Simulation summary

| formula | symmetry | case | functional | remark | result |
|---|---|---|---|---|---|
| vapor-phase ligand metathesis of MoO2I2 with SiCl4 giving MoO2ClI and SiCl3I | - | - | PBE0-D3(BJ)//ωB97X-D3(BJ) | not checked against measurements | activation enthalpy at 298 K (from separated reactants, singlet path) 118.1 kJ/mol |
| low-density a-InGaZnO4 model with ρ = 4.75 g·cm⁻³ | - | O atom (bonded to 1 In and 2 Zn; 3.27 Å from the defect) at an O vacancy with one H 4.3 Å away (charge +1; as H on metal; the missing O was bonded to 2 In and 1 Ga; the metals nearest to the vacant site are Ga at 1.9 Å, In at 2.4 Å, In at 2.9 Å, Zn at 3.3 Å and Zn at 4.0 Å) | HSE06 on r2SCAN geometries | such values missed their lab check; a learned potential made the glass | quadrupole coupling C_Q of ¹⁷O 5.98 MHz |
| amorphous ternary oxide containing indium and zinc in a mole ratio of 5 to 1 | - | H atom (neighbours In at 1.78 Å (which has 3 O), In at 2.29 Å (5 O); nearest O at 2.63 and 2.78 Å) at an O vacancy holding one H (charge +1; as H on metal; the missing O was bonded to 4 In; nearest metals In at 2.0 Å, In at 2.4 Å, In at 2.5 Å, In at 2.7 Å and Zn at 3.1 Å) | LAK on r2SCAN geometries | such values missed their lab check, which had only other elements; a learned potential made the glass | quadrupole coupling C_Q of ²H 0.050 MHz; field-gradient asymmetry η 0.23 |
| Al | Fm-3m | randomly distributed W_Al substitutional defects, concentration of 12.0 per 100 host sites | LDA on PBEsol geometries | - | density of states at the Fermi level 0.43 states/(eV atom) |
| Al1 N1 | - | Hf-C pair (HfAl–CN), charge +1, spin 1/2, about C3v symmetry, nucleus: Al with 4 N at 1.89 Å, 4.26 Å from the atom with the most spin, mean of 6 alike | PBEsol on HSE06 geometries | - | quadrupole coupling eQVzz/h of ²⁷Al 1.16 MHz; net spin on the atom (in its Voronoi cell) 0.003 electrons |
| cleavage of SiHCl3* into SiHCl2* and Cl* on NiSi(111) with Ni/Si termination and 6.9 preadsorbed Cl per nm² | - | slab cell with a surface area of 1.16 nm² | optB88-vdW//rev-vdW-DF2 | the same calculation in rev-vdW-DF2 missed its lab check on clean surfaces' barriers; the layer rearranges into a higher form than its reference, and a lower one may exist | activation barrier from the adsorbed reactant 2.04 eV; reverse activation barrier from the separately adsorbed products 1.63 eV; energy of the transition state relative to the gas-phase reactant 1.53 eV |
| SiO2/GaN(1-100) stack | - | O atom (bonded to 1 Si at 1.60 Å and 1 Ga at 1.84 Å with an angle of 129°; 2.9 Å from the defect's centre; 1.0 Å into the amorphous SiO2 from the interface) at an N vacancy (charge -1; 0.6 Å into the GaN from the interface) in a stack | HSE06 ΔSCF | atoms' shifts narrowly missed their lab check; one small model of the interface | core-level O 1s binding-energy shift (relative to the same atom without the defect) -0.74 eV |
| Si | - | Cl-Bi pair (Cl_i–Bi_Si), overall spin moment 1 μB when the defect charge is +1, 0 μB when it is 0 | r2SCAN | it has rearranged away from the named sites; one charge is never the lowest (negative U); the pair isn't bound at some charges; such values missed their lab check | relaxation energy (charge +1, from the geometry of charge 0) 0.11 eV; Huang Rhys factor (charge +1, from the geometry of charge 0) 12; effective phonon energy (charge +1, along the +1/0 configuration coordinate) 9 meV; relaxation energy (charge 0, from the geometry of charge +1) 0.11 eV; Huang Rhys factor (charge 0, from the geometry of charge +1) 12; effective phonon energy (charge 0, along the +1/0 configuration coordinate) 9 meV |
| amorphous HfAl2O5 | - | reaction Al-O + H2 → Al-H + H-O of one molecule with one Al-O bond, at one 1.66 Å bond picked for a low transition state, with the attacked Al bonded to 4 O, and the leaving O to 2 Al at an angle of 139° to the bond | rev-vdW-DF2 on r2SCAN+rVV10 geometries | barely checked against measurements; a learned potential made the glass; other bonds change too; probably about 0.2 eV too low, to judge by coupled cluster on molecules; the search is unsure in glasses with a metal; the attacked bond doesn't fully break | transition-state energy (relative to the free gas and the empty glass) 1.40 eV; activation barrier (from the molecule's lowest state beside the bond) 0.81 eV |
| clean AlN(000-1) with a 2×2 Al-adatom reconstruction | - | neutral P atom on N's site, in-plane supercell area 1.00 nm² | r2SCAN+rVV10 | this method missed its lab check | segregation energy from the fifth atomic layer to the top atomic layer (a site that bears an adatom) (negative if favourable) -2.66 eV; segregation energy from the fifth atomic layer to the top atomic layer (a threefold site) (negative if favourable) -1.91 eV; segregation energy from the fifth atomic layer to the third atomic layer (negative if favourable) -1.57 eV |
| amorphous In2O3 | - | O atom (bonded to 3 In; to 4 In without the defect; 2.56 Å from the defect) at an O vacancy holding one H (charge +1; as H on metal; the missing O was bonded to 4 In; nearest metals In at 2.0 Å, In at 2.1 Å, In at 2.2 Å, In at 2.9 Å and In at 3.5 Å) | LAK on r2SCAN geometries | such values missed their lab check; a learned potential made the glass | quadrupole coupling C_Q of ¹⁷O 4.15 MHz |
| Zr(OSiH3)2(OH)-OSiH3 dissolved in water | - | dash indicates the target bond, before onset of attack | ωB97M-V/SMD//B3LYP-D4 | - | Zr-O Wiberg bond order (bond to the leaving group) 0.85; intrinsic atomic orbital charge on the central Zr 1.85 e; intrinsic atomic orbital charge on the leaving O -0.94 e; HOMO energy -10.666 eV; LUMO energy (may be a diffuse state) 0.577 eV |
| Be-substituted polar orthorhombic HfO2 with Be on 3.12% of cation sites and 1.56% of the O sites vacant to compensate it | - | ε = +2% (biaxial), (001) film, Hf31BeO63 SQS supercell, uniform P reversal, spacer and polar layers trading places | r2SCAN+rVV10 | not checked against measurements; the path passes a structure below both polar states | switching barrier 30.6 meV per formula unit |
| HF etching of the Sn-O bond of the Sn(OH)3-OGa(OH)2(H2O) cluster (model of an In, Ga, Zn or Sn oxide, e.g. IGZO or ITO) in water | - | with 3 extra explicit water molecules and 1 M etchant, route where the new group first attaches to the metal | PBE0-D3(BJ)/SMD//B3LYP-D4 | this method missed its lab check; includes the metal's uptake of water; the metal may hold too few waters; forms with a further bridge, which can be much lower, were left out | Gibbs energy of the first transition state relative to the separated reactants (Sn-F forms and H transfer, 25 °C) -30.6 kJ/mol; Gibbs energy of the second transition state relative to the separated reactants (Sn-O breaks and H transfer, 25 °C) -39.0 kJ/mol |
| reaction Cu(Cp)* + H* → Cu* + CpH* on Al/Cu-terminated θ-CuAl2(101) | - | - | r2SCAN+rVV10//rev-vdW-DF2 | the same calculation in rev-vdW-DF2 missed its lab check; the saddle is only one stage's, and another may be higher; DFT didn't follow the whole path | activation barrier from the separately adsorbed reactants 1.16 eV |
| amorphous ternary oxide containing gallium and zinc in a mole ratio of 2 to 1 | - | Zn atom (with a share of the trapped electrons; neighbours O at 1.96, 2.00 and 2.05 Å; nearest metal Ga at 2.49 Å; 1.58 Å from the defect) at an O vacancy (charge 0; the missing O was bonded to 2 Ga and 1 Zn; nearest metals Ga at 1.5 Å, Ga at 1.6 Å, Zn at 1.6 Å, Zn at 3.7 Å and Ga at 3.8 Å) | r2SCAN | a learned potential made the glass | gain of s electrons in the atom's sphere (relative to the same atom without the defect) 0.05 |
| O1 Zn1 | - | Li-Ag pair (Li_i–Ag_Zn), charge 0, atom: Li with 3 O at 1.84 to 1.98 Å, 5 Zn at 2.42 to 2.64 Å and 1 Ag at 2.51 Å, part of the defect | PBEsol ΔSCF on r2SCAN geometries | such values missed their lab check, which had only other elements | core-level Li 1s binding-energy shift (relative to Li on Zn's site at charge -1) 1.53 eV |
| amorphous In-Zn oxide (In:Zn = 1:2) | - | O atom (bonded to 1 In and 3 Zn; 3.45 Å from the defect) at interstitial H (charge -1; as a hydroxyl; nearest metals Zn at 2.4 Å, Zn at 2.4 Å, Zn at 2.4 Å, Zn at 2.4 Å and In at 2.5 Å) | HSE06 on r2SCAN geometries | such values missed their lab check; a learned potential made the glass; it may ionize in a larger cell; metals trap two of the electrons, and in HSE06 such forms are almost never as stable as charge +1 | quadrupole coupling C_Q of ¹⁷O -3.95 MHz |
| a parallel bilayer of CdI2-type ZnBr2 on HfSe2 in AbC AbC stacking | - | sites lettered from the bottom, anions in capitals, strained to a common lattice | HSE06 on r2SCAN+rVV10 geometries | not checked against measurements | valence band maximum relative to the vacuum above (at Γ) -6.001 eV; share of the valence band maximum on layer 1 from the bottom 100 %; share of the valence band maximum on layer 2 from the bottom 0.00 %; conduction band minimum relative to the vacuum above (at M) -4.755 eV; share of the conduction band minimum on layer 1 from the bottom 100 %; share of the conduction band minimum on layer 2 from the bottom 0.00 % |
| F2 Mg1 | P4_2/mnm | rutile structure, shear on the (010) plane in the [001] direction, remaining stresses relaxed to zero | r2SCAN | - | distance between the Mg-F neighbours that the load stretches most (at 17.5% shear strain) 2.005 Å; distance between the Mg-F neighbours that the load stretches most (at 21% shear strain) 2.018 Å; distance between the Mg-F neighbours that the load stretches most (at 24.5% shear strain) 2.034 Å; distance between the Mg-F neighbours that the load stretches most (at 28% shear strain) 2.051 Å; distance between the Mg-F neighbours that the load stretches most (at 31.5% shear strain) 2.071 Å; distance between the Mg-F neighbours that the load stretches most (at 35% shear strain) 2.095 Å |
| LaLuO3 with the perovskite structure | - | Pnma phase, (110) film biaxially strained by +2%, pseudocubic setting with a ≤ b | r2SCAN+rVV10 | not checked against measurements | lattice constant a 4.141 Å; lattice constant b 4.141 Å; lattice constant c 4.233 Å; volume per formula unit 72.50 Å³; mean bond angle at the anions that join octahedra 142.9 degrees; largest deviation of a cell angle from 90° 2.6 degrees |
| corundum (Al2O3) | - | Mn at the Al position (MnAl), charge +1, spin 3/2, about C3 symmetry, nucleus: Al with 6 O at 1.85 to 1.97 Å, 3.49 Å from the atom with the most spin, mean of 3 alike | PBEsol on HSE06 geometries | - | net spin on the atom (in its Voronoi cell) 0.002 electrons |
| Fe_Ga-H complex near the a-HfO2/a-InGaZnO4 interface | - | a-InGaZnO4 side of interface 1, d = 2.9 Å | TASK | one site in one model; one charge is only metastable; the glass itself may hold the carrier; not checked against measurements | transition level above valence band of amorphous InGaZnO4 (+1/0) 2.63 eV |
| amorphous InGaZnO_x (In/Ga/Zn molar ratio 3/1/1) | - | O atom (bonded to 1 In, 1 Ga and 1 Zn; to 2 In, 1 Ga and 1 Zn without the defect; 2.64 Å from the defect) at an O vacancy holding two H (charge 0; as two H on metals; the missing O was bonded to 2 In and 1 Ga; nearest metals In at 1.8 Å, Ga at 2.0 Å, In at 2.9 Å, Zn at 3.1 Å and In at 3.3 Å) | r2SCAN | such values missed their lab check; a learned potential made the glass; includes a lasting rearrangement of the glass | quadrupole coupling C_Q of ¹⁷O 5.39 MHz; field-gradient asymmetry η 0.24 |
| amorphous In-Zn oxide (In:Zn = 1:5) | - | O atom (bonded to 3 Zn; 1.62 Å from the defect) at interstitial H (charge -1; as a hydroxyl; nearest metals Zn at 2.5 Å, Zn at 2.5 Å, Zn at 2.5 Å, Zn at 2.6 Å and Zn at 3.1 Å) | r2SCAN | such values missed their lab check; a learned potential made the glass; it may ionize in a larger cell; metals trap two of the electrons, and in HSE06 such forms are almost never as stable as charge +1; the sign means little, as η is near 1 | quadrupole coupling C_Q of ¹⁷O -3.17 MHz; field-gradient asymmetry η 0.93 |
| W on Ti's site in amorphous TiB2 | - | mean over sites | PBEsol on r2SCAN geometries | not checked against measurements; a learned potential made the glass; some hops differ from the host atom's; sites were chosen for an easy hop of the host's atom | binding energy to a neighbouring Ti vacancy (positive if they attract) 0.05 eV; activation energy of the vacancy hop relative to Ti's own (barrier difference less binding) 0.85 eV |
| 2H-WSe2 | - | H-vacancy pair (H_i–Va_W), 2H phase, at the experimental lattice parameters, q = +1 | r2SCAN | the ground state's spin is unsure | Bader charge of W (mean over 2 atoms 3.9 Å from the defect's centre) 1.17 e; Bader charge of Se (mean over 2 atoms 4.1 Å from the defect's centre) -0.56 e; Bader charge of Se (one atom 4.3 Å from the defect's centre) -0.48 e; Bader charge of Se (one atom 4.4 Å from the defect's centre) -0.48 e; Bader charge of W (mean over 2 atoms 4.9 Å from the defect's centre) 1.17 e |
| hydroxylated α-cristobalite SiO2(101) (single silanols, 4.9 OH/nm²) | - | band of the bend of OH bonded to Hf and Si (one mode per cell) at the reacting site after the step Ga-O-H* + HfCl4 → Ga-O-HfCl3* + HCl (earlier: GaMe3 binds at O-H and loses Me as CH4, then H2O replaces the grafted group's Me with OH, releasing CH4 (twice)), 1.6 nm² per periodic cell | PBEsol | such values missed their lab check in r2SCAN+rVV10; another conformer than in r2SCAN+rVV10; the product may have lower forms | harmonic wavenumber 1013 cm-1 |
| hydroxyl-covered monoclinic ZrO2(001) with a bridging OH density of 7.5 × 10¹⁴ cm⁻² | - | Cl atom (in AlCl2; bonded to Al, and to Zr of the surface; accepting an H bond from O) of the adsorbed product of the step O-H* + AlCl3 → O-AlCl2* + HCl, adsorbed at a surface density of 0.93 × 10¹⁴ per cm² | r2SCAN on r2SCAN+rVV10 geometries | the product may have lower forms | Bader charge of Cl (ground state) -0.78 e; Bader charge of Cl (with the core hole, counting its charge) -0.01 e; adsorbate's gain of Bader electrons with the core hole (which overstates the charge transfer) 0.20 |
| oxidative addition reaction IrH(PF3)3 + Si2H6 → IrH(SiH3)2(PF3)3 in the gas phase | - | - | ωB97M-V//ωB97X-D3(BJ) | this method missed its lab check on activation energies | activation enthalpy at 298 K (from separated reactants, singlet path) -6.3 kJ/mol |
| amorphous Si3N4 with 4.3 F and 4.3 NH per nm² | - | Hf atom (bonded to 4 N, and to N of the surface) of intact adsorbed Hf(NMe2)4, coverage 0.86 per nm² | r2SCAN ΔSCF on r2SCAN+rVV10 geometries | not checked against measurements; one small patch, and a learned potential made the glass; the surface is metastable, as it has a lower form; less sure for a transition metal in a compound | core-level Hf 4f7/2 binding-energy shift (relative to Hf bonded to 4 N in gaseous Hf(NMe2)4) 0.53 eV; initial-state part of the Hf 4f7/2 shift (relative to Hf bonded to 4 N in gaseous Hf(NMe2)4) 1.40 eV; final-state (screening) part of the Hf 4f7/2 shift (relative to Hf bonded to 4 N in gaseous Hf(NMe2)4) -0.87 eV |
| the reaction cyclo[C(CF3)CHC(CF3)OSiO]* → SiOC(CF3)(CHC(CF3)(O))* on Cu(111) | - | - | rev-vdW-DF2 | not checked against measurements | reaction energy (each species adsorbed separately) 0.92 eV |